First-principles data

compound; space group; system; theory; average volume per atom [Å³ per atom]
CoFe₂Mn; Pmmm, #47; under uniaxial strain of -2.25% in the [100] direction; GGA-PBEsol; 10.9
O₉Pb₃Ti₂Zr; P4mm, #99; +1.5% (001) biaxial strain; SevenNet-l3i5 (machine-learned potential); 14.2
YSc4N5; Immm; -; PET-OMat-S (machine-learned potential); 12.2
AgFe₂InTe₄; I4̄2m, #121; +0.75% (001) biaxial strain; GGA-PBEsol; 28.9